DFT-PBEsol run on Fe3Ni4Ga in I4/mmm, (100) surface, 8.8 Å film finished: density of states within about 0.2 eV of the Fermi level = 0.816 states/eV per atom, spin polarisation near the Fermi level = -53.50 %, largest spin moment on one atom = 2.956 μB
DFT-r2SCAN run on Ti4NbCN4 in I4/mmm, (110) surface, 8.5 Å film finished: density of states within about 0.2 eV of the Fermi level = 0.428 states/eV per atom
r2SCAN+SOC run on WB4 in P6_3/mmc finished: density of states within about 0.2 eV of the Fermi level = 0.093 states/eV per atom
BEEF-vdW run on WRu4Al3 in I4/mmm finished: density of states within about 0.2 eV of the Fermi level = 0.322 states/eV per atom
HSEsol run on SnZrS2Te2 in Pm, sheet, 1-layer slab finished: density of states within about 0.2 eV of the Fermi level = 0.224 states/eV per atom
DFT-r2SCAN run on NiIrCaP2 in I-4m2, (1 0 0) surface, thickness t = 7.9 Å finished: density of states within about 0.2 eV of the Fermi level = 0.408 states/eV per atom
DFT-r2SCAN run on YFeIrSi2 in I-4m2, (100) surface, 8.0 Å film finished: density of states within about 0.2 eV of the Fermi level = 0.516 states/eV per atom, spin polarisation near the Fermi level = -26.70 %, largest spin moment on one atom = 2.731 μB
vdW-DF3-opt1 run on W2VSi6 in I4/mmm, (1 1 0) surface, thickness t = 4.5 Å finished: density of states within about 0.2 eV of the Fermi level = 0.866 states/eV per atom
MS1 run on GdBaO2 in R-3m, (11-20) surface, thickness t = 3.5 Å finished: density of states within about 0.2 eV of the Fermi level = 0.259 states/eV per atom, spin polarisation near the Fermi level = 65.36 %, largest spin moment on one atom = 6.919 μB
DFT-r2SCAN run on PtZr2Si2Ge in Pmn2_1, (1 0 0) surface, thickness t = 4.0 Å finished: density of states within about 0.2 eV of the Fermi level = 0.623 states/eV per atom
DFT-r2SCAN run on VNbTa3 in C2/m, (0 1 0) surface, thickness t = 4.5 Å finished: density of states within about 0.2 eV of the Fermi level = 1.350 states/eV per atom
HISS run on GaY2Si2, (100) film, ~8 Å thick, indexed on the ordered crystal's axes, outermost Y replaced by La finished: density of states within about 0.2 eV of the Fermi level = 0.446 states/eV per atom
r2SCAN+SOC run on Ga5AgMg4 in P4/mmm (remark: doubtful) finished: density of states within about 0.2 eV of the Fermi level = 0.295 states/eV per atom
HISS+SOC run on NiHfGe2 in P4/nmm, (1 0 0) surface, thickness t = 3.8 Å (remark: doubtful) finished: density of states within about 0.2 eV of the Fermi level = 0.632 states/eV per atom
DFT-HSE06 run on SrCo2GeP in I4mm, (100) surface, 5.7 Å film finished: density of states within about 0.2 eV of the Fermi level = 0.266 states/eV per atom
DFT (LDA) run on Au6HfMg5 in C2/m, (1 0 0) surface, thickness t = 7.0 Å finished: density of states within about 0.2 eV of the Fermi level = 0.458 states/eV per atom